Calculated properties

| Compound | Space group | Theory | Remark | Magnetic moment [μB per atom] |
|---|---|---|---|---|
| Er2TeSe | R3m | r2SCAN+rVV10 | 4f moments left out | 0.0 |
| Sc12Ni6Al | Im-3 | r²SCAN | the magnetic order is undecided | 0.1 |
| PbLa2S4 | I-42d | r²SCAN | - | 0.0 |
| BaZnSbF | P4/nmm | r²SCAN | - | 0.0 |
| ErThCo | P21/m | r²SCAN | 4f moments left out | 0.0 |
| Ba3Fe2Ge4O14 | C2 | r2SCAN+U | - | 0.0 |
| ScAl3C3 | P63/mmc | HSE06 | - | 0.0 |
| AgHg2InTe4 | I-42m | r²SCAN | - | 0.0 |
| La3As2Cl | Immm | r²SCAN | - | 0.0 |
| Ag3(SO4)F | P-43m | rev-vdW-DF2 | - | 0.0 |
| chalcopyrite CuGaTe2 | I-42d | r²SCAN | - | 0.0 |
| BaSrO2 | R-3m | r2SCANh | - | 0.0 |
| MgSiAsP | I212121 | HSE06 | - | 0.0 |
| SrNiSi | P-6m2 | r²SCAN | - | 0.0 |
| MgIr3 | Imm2 | r²SCAN | - | 0.0 |
| Ba3Ir2O9 | R-3m | r²SCAN | - | 0.0 |
| Pr2SeS2 | P-3m1 | HSE06 | 4f moments left out | 0.0 |
| BaSr2O3 | P-3m1 | HSE06 | - | 0.0 |
| Rh4In3Ga | P4/mmm | r2SCAN+rVV10 | - | 0.0 |
| BYF (BaY2F8) | C2/m | r2SCAN0 | - | 0.0 |
| barium metaniobate (BaNb2O6) | Pmma | r²SCAN | - | 0.0 |
| Hg3BeTe4 | I-42m | r2SCAN+rVV10 | - | 0.0 |
| Cu2Al2TeSe3 | C2 | HSE06 | - | 0.0 |
| TiMoTc2 | Fm-3m | r²SCAN | - | 0.0 |
| Dy3Pt5Ga6 | Immm | r²SCAN | 4f moments left out | 0.0 |
| CePdIn4 | Cmcm | r²SCAN | the magnetic order is undecided | 0.0 |
| TiTa6W5 | Immm | r²SCAN | - | 0.0 |
| Sc3MgNi4 | R-3m | r²SCAN | - | 0.0 |
| KCu8As4 | I4/m | r²SCAN | - | 0.0 |
| Ba3OsN3 | P63/m | r²SCAN | - | 0.0 |
| BaCu9Ge4 | I4/mcm | r²SCAN | - | 0.0 |
| CdNpO4 | Cmmm | r²SCAN | - | 0.0 |